According to r2SCAN meta-GGA, Ta3AsP2 in P-6m2, hexagonal has a formation energy per atom of -0.89 eV per atom. According to r2SCAN meta-GGA, the Pt-In compound Pt2In3 in P-3m1, trigonal has a formation energy per atom of -0.60 eV per atom. At the HSE06 hybrid DFT level, the Fe-Pt-Ni compound FePtNi2 in I4/mmm, tetragonal (remark: doubtful: it includes the strain energy of another functional's geometry) shows a formation energy per atom of -0.30 eV per atom. At the SevenNet-l3i5+D3(BJ) (machine-learned potential) level, BaRuO4 in P21/c shows a formation energy per atom of -1.61 eV per atom. At the r2SCAN meta-GGA level, the Ti-Co-Zn compound Ti4CoZn3 in P4/mmm, tetragonal shows a formation energy per atom of -0.23 eV per atom. At the DFT-LDA level, a sheet of AlPS4 in C2/m (1 layer) (remark: doubtful: it includes the strain energy of another functional's geometry) shows a formation energy per atom of -0.65 eV per atom. According to DFT (PBEsol), Cr3W3Os2S8 (chromium tungsten osmium sulfide) in P1, triclinic has a formation energy per atom of -0.38 eV per atom. At the r2SCAN-L level, SnHgS2 (tin mercury sulfide) in P-1, triclinic (remark: doubtful: it includes the strain energy of another functional's geometry) shows a formation energy per atom of -0.28 eV per atom. According to DFT (PBEsol), Co2B (cobalt boride) in I4/mcm, tetragonal has a formation energy per atom of -0.31 eV per atom. According to DFT (PBEsol), BaAg2BiAs (barium silver bismuth arsenide) in P4/nmm, tetragonal has a formation energy per atom of -0.49 eV per atom. At the HSE06 hybrid DFT level, Ge2SbSe3 in P21/m (remark: doubtful: it includes the strain energy of another functional's geometry) shows a formation energy per atom of -0.13 eV per atom. At the DFT (PBEsol) level, Ti7WO16 in P1 (remark: doubtful) shows a formation energy per atom of -2.97 eV per atom. At the HSE06 hybrid DFT level, Sr2Pd4P3 (strontium palladium phosphide) in I-4m2, tetragonal (remark: doubtful: it includes the strain energy of another functional's geometry) shows a formation energy per atom of -1.02 eV per atom. According to MACE-MPA-0 (machine-learned potential), Ca9Te2SeC9 in P-62m, hexagonal has a formation energy per atom of -0.60 eV per atom. According to DFT (PBEsol), the Rh-Pt-Ni compound RhPtNi2 in I-4m2, tetragonal has a formation energy per atom of -0.02 eV per atom. At the vdW-DF-C09 level, the Cs-Sn-Bi compound CsSnBi in P63mc, hexagonal shows a formation energy per atom of -0.43 eV per atom. At the DFT-LDA level, Cs2In2As2O in C2/m, monoclinic (remark: doubtful: it includes the strain energy of another functional's geometry) shows a formation energy per atom of -0.85 eV per atom. According to rev-vdW-DF2, Nb2MoWSe8 in Pm has a formation energy per atom of -0.74 eV per atom. According to HSE06 hybrid DFT, Fe2Sc4SiGe3 in Cm, monoclinic (remark: doubtful: it includes the strain energy of another functional's geometry) has a formation energy per atom of -0.63 eV per atom. At the DFT-LDA level, SrPt2SnAs (strontium platinum tin arsenide) in P21/m, monoclinic (remark: doubtful: it includes the strain energy of another functional's geometry) shows a formation energy per atom of -0.77 eV per atom. At the HSE06 hybrid DFT level, the Ba-Y-In compound BaY4In5 in P4/mmm, tetragonal (remark: doubtful: it includes the strain energy of another functional's geometry) shows a formation energy per atom of -0.57 eV per atom. At the DFT (PBEsol) level, ScCo4Sb2 (scandium cobalt antimonide) in P42/mnm, tetragonal shows a formation energy per atom of -0.22 eV per atom. According to r2SCAN meta-GGA, the Sr-Zn-In compound Sr3ZnIn in Cmcm, orthorhombic (remark: doubtful: it includes the strain energy of another functional's geometry) has a formation energy per atom of -0.30 eV per atom. At the PET-OMat-S (machine-learned potential) level, ordered Al3Te3.5Se0.5 in Pm, monoclinic (remark: doubtful: it includes the strain energy of another functional's geometry) shows a formation energy per atom of -0.37 eV per atom.